DFT results

- TiCuNi2 in R3m, rhombohedral: PBEsol density of states within about 0.2 eV of the Fermi level 1.288 states/eV per atom, spin polarisation near the Fermi level -25.89 %, largest spin moment on one atom 0.340 μB, Drude plasma energy (mean over directions) 4.546 eV, Drude plasma energy (in the basal plane) 4.983 eV, Drude plasma energy (along c) 3.514 eV
- AlIn3N4 in P-43m, cubic: PBEsol mean electron effective mass 0.06 m_e
- Al2NP in R3m, rhombohedral, +1% uniaxial strain along [11-20]: LDA computed band gap 0.0 eV
- GeSi4C4Sn in P3m1, trigonal: PET-OMat-S (machine-learned potential) shear modulus (Hill average) 83.83 GPa, Young's modulus (Hill average) 209.9 GPa, elastic constant C11 242.7 GPa, elastic constant C12 61.06 GPa, elastic constant C13 91.43 GPa, elastic constant C33 315.1 GPa